With PET-MAD-S 1.6 (machine-learned potential), we obtain for Ta2TiSi2C5 (P3m1) a formation energy from the elements of -0.21 eV atom⁻¹.
Calculations on InGa2 (R-3m) with DFT-PBEsol yield an intrinsic resistivity at 300 K of 15.0 μΩ cm.
With DFT-HSE06, we obtain for W₄ZrSc (F4̄3m, No. 216) (-2.25% biaxial strain in the (111) plane, other dimensions held) (remark: without LO-TO splitting) an ω_max(Γ) of 280 1/cm.
With DD-RSH-CAM, we obtain for Pd₃Na₂O₄ (Immm, No. 71) (+2% uniaxial strain along [001]) a calculated band gap of 2.69 eV.
Calculations on ordered SnS₀.₅Te₀.₅ (R3̄m, No. 166) (on the lattice of Pb2STe) with DFT-HSE06 yield a calculated band gap of 0.18 eV.
With HSE12+SOC, we obtain for ScAcTeO₆ (P312, No. 149) a calculated lowest direct bandgap of 5.233 eV.
With r²SCAN+D4, we obtain for CdBaCO₃F₂ (P6₃/m, No. 176) a hole eff. mass (directional harmonic avg.) of 2.447 m_e.
Calculations on Au₄Cr (C2/m, No. 12) (+1.5% biaxial strain in the (001) plane) with PBEsol+DMFT yield a maximum long-time d-shell magnetic moment in the paramagnetic phase of 4.356 Bohr magnetons and a largest instantaneous d-shell moment m_inst of 4.437 Bohr magnetons.